DFT results

With HSE06, we obtain for KLu2NbO6 in No. 12 a computed Eg of 5.19 eV.
With HSE06, we obtain for InAl3Ga3P4Sb3 in Cm (-3% biaxial strain in the (001) plane) a computed Eg of 0.83 eV.
Calculations on Zr3Ga in Pmmn with LDA (VWN) yield a computed Eg of 0.00 eV.
With HSE12s, we obtain for enargite AsCu3S4 (under biaxial strain of +1% in the (100) plane) a computed Eg of 1.66 eV. Measurements on unstrained AsCu3S4 (enargite, Pmn21) find a band gap of 1.28 eV.
Calculations on F6RbW in No. 148 (lattice fixed to that of RbCrF6) with LDA (remark: doubtful: the cells may be in different spin or electronic states, so their differences needn't come from the stated change) yield a computed Eg of 0.00 eV.
With B1WC, we obtain for Ba2Sr2O3 in Cmm2 a computed Eg of 0.86 eV.
With B3LYP, we obtain for Ga5InN6 in No. 156 a computed Eg of 2.40 eV.
Calculations on AgAs2CdLa in No. 156 (lattice fixed to that of LaAgCdP2) with DD-r2SCANH yield a computed Eg of 1.07 eV.
With HSEsol, we obtain for ZnGe in C2/m a computed Eg of 0.00 eV.
With r2SCAN, we obtain for CaAgGeSi2 in I4mm a computed Eg of 0.00 eV.
Calculations on Be2PbS3 in P-3m1 with r2SCAN+SOC yield a computed Eg of 0.00 eV.
With GW (G0W0@PBEsol), we obtain for HfO4Sr2 in No. 55 a computed Eg of 4.98 eV.